First-principles data

Crystal & Symmetry & System & Theory & Remark & ΔE$_{sub}$ [eV] \\
\hline
PdNb$_2$ & P4/nmm & vanadium atom occupying a niobium lattice site (next to 13 Nb and 1 Pd), 1 in 16 & r²SCAN & - & 0.24 \\
barium metatitanate & C222$_1$ & selenium atom occupying an oxygen lattice site (site 3 of 5), 1 in 18 & r²SCAN & doubtful & 4.61 \\
VPO$_4$F & C2/c & titanium atom occupying a vanadium lattice site, 1 in 4 & GGA-PBEsol & - & -2.68 \\
Ti$_5$HfN$_4$ & P$\bar{1}$ & sulfur atom occupying a nitrogen lattice site (next to 1 Hf and 5 Ti), 1 in 12 & GGA-PBEsol & - & 2.39 \\